Simulation summary

[r2SCAN (on a learned potential's structures, which DFT didn't relax again where its forces were small, with any size correction from that potential's own relaxations)] CaY₂O₄ [#227], ion: Ca, by: vacancy, directions: 3: activation barrier for calcium vacancy migration in three dimensions = 0.37 eV